RhSn$_{4}$ [#142]; r2SCAN meta-GGA; volume: 23.2 Å³/atom
Co$_{3}$Ni$_{2}$Y [#191], (30-31)-oriented surface; r2SCAN meta-GGA; surface energy: 2.05 J/m2
KFe2Al3Si2O10(OH)2 [P1]; r2SCAN meta-GGA; bulk modulus: 59 GPa
tetragonal Fe2B [I4/mcm], double counting: fixed, bands: r2scan, kelvin: 300; r²SCAN+DMFT at 300 K with a fixed double counting; magnetic ions' share of the states at the poorer edge of the gap by DMFT, taken as 0 if there is no gap or a wide band sets it: 0.00 %
RbOH [Cmc21]; r2SCAN meta-GGA; volume: 15.7 Å³/atom
CoLiSnTi [#216]; r2SCAN meta-GGA; bulk modulus: 132 GPa
As$_{3}$Ti$_{5}$ [#193], (0001)-oriented surface; r2SCAN meta-GGA; surface energy: 1.36 J/m2
NbRuSi [#46]; r2SCAN meta-GGA; bulk modulus: 243 GPa
YSb3Te6 [R3m]; r2SCAN meta-GGA; density: 5.90 g/cm³; energy above competing phases: 15 meV/atom; cohesive energy: 3.04 eV/atom
BaDy$_{2}$NiO$_{5}$ [#71]; HSE06 hybrid DFT (remark: 4f levels left out); calculated band gap: 3.60 eV
NaLa2TaO6 [P21/c]; r2SCAN meta-GGA; calculated band gap: 4.54 eV
Tl2Pt2O7 [Fd-3m]; HSE06 hybrid DFT; calculated band gap: 1.93 eV
Fe3Sn7 [Im-3m], (111) surface; r2SCAN meta-GGA; work function: 4.23 eV
B$_{2}$C$_{2}$Th [#127]; derived from the RPA on the volume (on r²SCAN's orbitals); mass of Th per volume by the RPA: 6.99 g/cm³
ScGaO3 [P63cm]; PBE0; formation energy: -2.86 eV/atom
AlLa$_{3}$O$_{6}$ [#36]; r²SCAN+U; shear modulus: 49 GPa; Young's modulus: 130 GPa